First-principles data

## a-InGaZnO$_{4}$ (low density, 4.75 g/cc), O atom (bonded to 2 In and 1 Ga; to 1 In, 1 Ga and 1 Zn without the defect; 3.41 Å from the defect) at an O vacancy holding one H (charge -1; as H on metal; the missing O was bonded to 1 In, 1 Ga and 1 Zn; nearest metals Zn at 1.6 Å, Ga at 2.0 Å, In at 2.5 Å, Ga at 3.2 Å and Zn at 3.7 Å)
r2SCAN results
remark: not checked against measurements; a learned potential made the glass; metals trap two of the electrons, and in HSE06 such forms are almost never as stable as charge +1; without the cell's charged background, about 0.2 eV higher per unit of positive charge; with the core hole its sign may differ
initial-state O 1s binding-energy shift (relative to its element's mean in the defect-free film): -0.34 eV
initial-state O 1s binding-energy shift (relative to the same atom without the defect): -0.38 eV